Q: What does GGA-PBEsol give for F$_3$K$_2$Rb (Immm, orthorhombic)?
A: The B$_0$ is 25 GPa.

Q: What does EAM (force field) give for AgAuNi$_2$ (P2/m, monoclinic)?
A: The B$_0$ is 141 GPa.

Q: What does MACE-MPA-0 (machine-learned potential) give for Cu$_2$O$_4$Sc (I4$_1$/a, tetragonal)?
A: The B$_0$ is 168 GPa.

Task: estimate the GGA-PBEsol result for Ga$_3$S$_3$Sb (Cm, monoclinic).
Answer: B$_0$ 33 GPa

Q: What does GGA-PBEsol give for Ga$_2$InZn (R$\bar{3}$m, rhombohedral)?
A: The B$_0$ is 56 GPa.

Q: What does PET-OMat-S (machine-learned potential) give for SrPd2Ga3 (P6/mmm)?
A: The B$_0$ is 81 GPa.

Q: What does GGA-PBEsol give for C$_4$Ta$_2$WZr (Cmmm, orthorhombic)?
A: The B$_0$ is 329 GPa.

Q: What does PET-OMat-S (machine-learned potential) give for Hf$_3$Ir$_4$TiY$_2$ (C222, orthorhombic)?
A: The B$_0$ is 136 GPa.

Q: What does PET-OMAD-S (machine-learned potential) give for AgAl$_2$Cu (Pmm2, orthorhombic)?
A: The B$_0$ is 105 GPa.

Task: estimate the GGA-PBEsol result for Be$_3$Se$_2$Te$_4$Zn$_3$ (P1, triclinic) (remark: doubtful: it relaxed to a cell whose proportions differ from the given one's by over 8%).
Answer: B$_0$ 59 GPa

Q: What does r²SCAN give for IrMo$_6$Pt (Pm$\bar{3}$, cubic)?
A: The B$_0$ is 291 GPa.

Task: estimate the PET-OMat-S (machine-learned potential) result for Nb$_3$W$_4$ (I4/mmm, tetragonal).
Answer: B$_0$ 235 GPa

Q: What does GGA-PBEsol give for HfTa2AlC4 (Pmmm)?
A: The B$_0$ is 286 GPa.

Task: estimate the GGA-PBEsol result for face-centered cubic platinum.
Answer: B$_0$ 290 GPa
As measured, it has a bulk modulus of 278.3 GPa (298 K, isothermal).

Task: estimate the PET-MAD-S 1.6 (machine-learned potential) result for Cd$_7$S$_4$Se$_2$Te (Cm, monoclinic).
Answer: B$_0$ 53 GPa

Task: estimate the PET-OMat-S (machine-learned potential) result for Fe$_6$GaIn$_2$Ti$_3$ (Immm, orthorhombic).
Answer: B$_0$ 131 GPa